At the rev-vdW-DF2//r²SCAN+rVV10 level, the removal of one surface atom as W(g) on initially unpassivated tungsten (110) surface with oxygen adsorbed to an areal density of 3.5 atoms/nm² (surface unit cell of 0.85 nm²) (remark: not checked against measurements; an upper bound) shows a removal energy (at the easiest site found, with any ligands taken from the surface) of 10.26 eV. According to PBEsol on r²SCAN geometries, Pd migration by the vacancy mechanism in Al3Sc in Pm-3m (on Al's site, paired with a vacancy of Al, rich limits set by the pure elements or spontaneous vacancies, ignoring other compounds) (remark: the same calculation in r2SCAN missed its lab check; diffusion in real samples may be far faster) has an activation energy of diffusion with equilibrium vacancies (Al-rich) of 3.06 eV and an activation energy of diffusion with equilibrium vacancies (Sc-rich) of 2.43 eV. According to r²SCAN+rVV10, the reaction N-H* + N-AlCl2* → (N)2AlCl* + HCl (later ligand exchange; following N-H* + AlCl3 → N-AlCl2* + HCl; the grafted Al is bonded to one N and two NH2 of the surface) on AlN(10-10) fully covered by NH2 on the top Al sites and H on the top N sites, one per site (surface cell area 0.93 nm²) (remark: not checked against measurements) has a reaction energy (to the separated products, at the best site found) of 2.69 eV. According to PBEsol ΔSCF on r²SCAN+rVV10 geometries, a C atom (in C5CrO5; bonded to O and Cr; one of 2 alike) of reacted Cr(CO)6 (split into C5CrO5 (on Al and Ru) and CO (on Al and Ru)) on clean RuAl(110) surface (coverage 1.00 × 10¹⁴ cm⁻²) (remark: not checked against measurements; other products may be lower) has a core-level C 1s binding-energy shift (relative to C bonded to O and Cr in gaseous Cr(CO)6, after adding the adsorbate-free surface's work function) of -3.09 eV. At the transition-state theory on HSE06-D3(BJ)//r²SCAN+rVV10 level, H2O adsorbed on a full inhibitor layer of trichloro(propyl)silane (bound by Si(nPr)Cl3 + H* → SiC3H7Cl2* + HCl; 2.6 per nm²) on non-crystalline Si3N4 with 4.3 surface NH2 and 4.3 surface NH per square nanometer (1.16 nm² surface unit cell) (remark: r2SCAN+rVV10 missed its lab check on layers' densities and losses; one patch of a glass that a learned potential made; the slab has a lower form) shows a log10 of the rate constant of molecular desorption in s⁻¹ (150 °C) of 12.7. According to HSE06, a stack of amorphous Al2O3 between W(110) electrodes (interface 2) (remark: one small model of the interface; this method failed its lab check on electron barriers) has a hole barrier from the Fermi level to the oxide's VBM of 3.98 eV. At the scalar-relativistic CCSD(T) level, an isolated pair of neutral Tc and Sb atoms (lowest electronic state found, relative to the separate atoms) (remark: not checked against measurements) shows an interaction energy (1.1 Å apart) of 166.4 eV, an interaction energy (1.2 Å apart) of 110.1 eV, an interaction energy (1.3 Å apart) of 72.67 eV, an interaction energy (1.6 Å apart) of 20.01 eV, an interaction energy (1.8 Å apart) of 6.680 eV and an interaction energy (2 Å apart) of 1.010 eV. At the r2SCAN level, titanium atom replacing aluminum at the Σ3 [1-10](111) symmetric tilt grain boundary in RhAl of CsCl type (solute at the most compressed Al site of the GB, 1 atom per 0.61 nm²) (remark: not checked against measurements) shows a segregation energy from a substitutional site in bulk RhAl (negative if bound) of -0.18 eV. At the PBEsol ΔSCF on r²SCAN geometries level, a B-for-Mg substitution (B_Mg) in rock-salt magnesium monoxide (charge -1, atom: O with 1 B at 1.36 Å and 5 Mg at 2.20 to 2.23 Å, 1.4 Å from the defect) (remark: such values missed their lab check) shows a core-level O 1s binding-energy shift (relative to the perfect crystal) of 1.71 eV. According to HSE06, a Fe-for-Hf substitution (Fe_Hf) in m-hafnium(IV) oxide (charge +2, spin 3, about C1 symmetry, nucleus: O with 1 Fe at 1.85 Å and 2 Hf at 2.10 Å, 1.85 Å from the atom with the most spin) (remark: a lower, rearranged state exists) has a principal ¹⁷O hyperfine value (smallest in size) of -2.76 MHz, a principal ¹⁷O hyperfine value (middle in size) of 4.32 MHz, a principal ¹⁷O hyperfine value (largest in size) of -8.47 MHz and a core-polarization part of the isotropic ¹⁷O hyperfine coupling of -0.35 MHz. At the DD-RSH-CAM level, an I-for-Si substitution (I_Si) in β-moly disilicide in P6_222, no. 180 (remark: an unsure finite-size correction; a charge may not be stable; this method missed its lab check on levels) shows a zero phonon line (hole capture at charge +1) of 0.20 eV and a relaxation energy (hole capture at charge +1) of 0.10 eV. According to r²SCAN + harmonic transition-state theory, a regular O atom near the interface of amorphous Al2O3 on ZnO(11-20) (2.1 Å into the amorphous Al2O3 from interface 1, total charge +1, reaction: O-H → H on another O, sought towards the channel's middle) (remark: one path at one site in one model; the bonds that change differ from those named; only H's modes are counted; no tunnelling; not checked against measurements) has a kinetic isotope effect on the forward rate, hydrogen over deuterium (at 125 °C) of 2.5, a kinetic isotope effect on the forward rate, hydrogen over deuterium (at 400 °C) of 1.8, a kinetic isotope effect on the reverse rate, hydrogen over deuterium (at 125 °C) of 3.7 and a kinetic isotope effect on the reverse rate, hydrogen over deuterium (at 400 °C) of 2.4.